First-principles data

crystal; symmetry; case; theory; remark; result
hexagonal molybdenum niobium selenide (MoNbSe₄); P6̄m2; W_Mo center, substituted fraction x = 1/4; optB88-vdW; -; density of states within about 0.4 eV of the Fermi level 0.402 states/eV per atom
tetragonal strontium hafnium ruthenium oxide (Sr₂HfRuO₆); I4/m; Na_Sr center, substituted fraction x = 1/6; DFT (PBEsol); -; "density of states within about 0.4 eV of the Fermi level 0.270 states/eV per atom; spin polarisation near the Fermi level -47.12 %; net spin moment of the cell 7 μB; largest spin moment on one atom 1.185 μB"
TiMoN2; P-6; -; DFT (PBEsol); doubtful; density of states within about 0.4 eV of the Fermi level 0.229 states/eV per atom
CuO; P42/mmc; neutral O vacancy, 32-atom cell; DFT (PBEsol); -; density of states within about 0.4 eV of the Fermi level 0.564 states/eV per atom
tetragonal platinum palladium silicide (PtPdSi); I4̄m2; -; DFT (PBE); -; density of states within about 0.4 eV of the Fermi level 0.394 states/eV per atom
PbSnTe2; Pmma; -; rSCAN; -; density of states within about 0.4 eV of the Fermi level 0.102 states/eV per atom
B20 PtGa; -; -; DFT (PBE); doubtful; density of states within about 0.4 eV of the Fermi level 0.221 states/eV per atom
tetragonal Ti-Ta-Ru compound TiTaRu₂; P4/mmm; neutral Va_Ta center, periodic cell with 32 atoms; DFT (PBEsol); -; density of states within about 0.4 eV of the Fermi level 0.461 states/eV per atom
IrRh2; P-3m1; under -1.6% of biaxial strain in the (0001) plane ({111} on the underlying cubic axes); rSCAN; -; density of states within about 0.4 eV of the Fermi level 1.177 states/eV per atom
post-perovskite CaIrO₃; -; -; SCAN; -; "density of states within about 0.4 eV of the Fermi level 0.286 states/eV per atom; spin polarisation near the Fermi level -45.69 %; largest spin moment on one atom 0.610 μB"
cubic Nb; Im3̄m; neutral Va_Nb center, periodic cell with 32 atoms; DFT (PBE); doubtful; density of states within about 0.4 eV of the Fermi level 1.281 states/eV per atom
hexagonal zirconium osmium phosphide (ZrOsP); P6̄2m; Ta_Zr center, Ta doping level: 16.7%; r2SCAN meta-GGA; -; density of states within about 0.4 eV of the Fermi level 0.400 states/eV per atom
monoclinic molybdenum cobalt nickel boride (Mo₆CoNiB₆); C2/m; -; PW91; -; density of states within about 0.4 eV of the Fermi level 0.412 states/eV per atom
rock-salt AlP; Fm-3m; -; rSCAN; -; density of states within about 0.4 eV of the Fermi level 0.274 states/eV per atom
tetragonal lanthanum ruthenium aluminum boride (LaRu₂Al₂B); P4/mmm; Co_Ru center, substituted fraction x = 1/8; DFT (PBEsol); -; density of states within about 0.4 eV of the Fermi level 0.426 states/eV per atom
SnGe; Pmma; -; DFT-LDA; -; density of states within about 0.4 eV of the Fermi level 0.089 states/eV per atom
cubic nickel copper silicide (NiCuSi); F4̄3m; Au_Cu center, substituted fraction x = 1/8; optB88-vdW; -; density of states within about 0.4 eV of the Fermi level 0.468 states/eV per atom
Hf3VN4; R-3m; -; DFT (PBEsol); -; density of states within about 0.4 eV of the Fermi level 0.447 states/eV per atom
monoclinic tantalum oxide (Ta₆O); C2/m; -; DFT (PBEsol); -; density of states within about 0.4 eV of the Fermi level 0.550 states/eV per atom
In6As2Sb3P; Cm; -; revPBE; -; density of states within about 0.4 eV of the Fermi level 0.372 states/eV per atom
orthorhombic Sb₂Te₃; Immm; neutral Va_Sb center (site 2 of 2), periodic cell with 30 atoms; DFT (PBEsol); -; density of states within about 0.4 eV of the Fermi level 0.557 states/eV per atom
orthorhombic Ag-Au-Cu-Al compound AgAuCu₂Al₈; C222; -; r2SCAN meta-GGA; -; density of states within about 0.4 eV of the Fermi level 0.306 states/eV per atom
Pt2Se3Te; P-3m1; neutral Se-on-Pt antisite (site 1 of 3), 36-atom cell; PBE+D3(BJ); -; density of states within about 0.4 eV of the Fermi level 0.330 states/eV per atom
tetragonal Mg-Lu-In-Ga compound MgLuIn₃Ga₃; P4̄m2; neutral Va_Mg center, periodic cell with 32 atoms; PBE+D4; -; density of states within about 0.4 eV of the Fermi level 0.450 states/eV per atom
B2 IrAl; Pm-3m; Cd substituting for Al, 1 in 16; DFT (PBEsol); -; density of states within about 0.4 eV of the Fermi level 0.199 states/eV per atom
MgSc4CdAl2; R-3m; -; DFT (PBE); -; density of states within about 0.4 eV of the Fermi level 0.674 states/eV per atom
tetragonal tungsten boride (W₂B); I4/mcm; neutral Hᵢ center, periodic cell with 24 atoms; r2SCAN meta-GGA; -; density of states within about 0.4 eV of the Fermi level 0.481 states/eV per atom
trigonal TaSnS₂Se₂; P3m1; -; LDA (VWN); -; density of states within about 0.4 eV of the Fermi level 0.318 states/eV per atom
rhombohedral tin cadmium telluride (SnCdTe₂); R3̄m; neutral Snᵢ center, periodic cell with 28 atoms; optB88-vdW; -; density of states within about 0.4 eV of the Fermi level 0.200 states/eV per atom
orthorhombic Ag-Cu-Zn-Cd compound Ag₄Cu₄ZnCd₃; Pmm2; -; DFT (PBEsol); -; density of states within about 0.4 eV of the Fermi level 0.342 states/eV per atom
cubic Cu-Zr-Pd compound Cu₄ZrPd₃; Im3̄m; -; r2SCAN meta-GGA; -; density of states within about 0.4 eV of the Fermi level 0.402 states/eV per atom
tetragonal W-Mo compound WMo₃; P4/mmm; neutral Hᵢ center, periodic cell with 32 atoms; DFT (PBEsol); -; density of states within about 0.4 eV of the Fermi level 0.607 states/eV per atom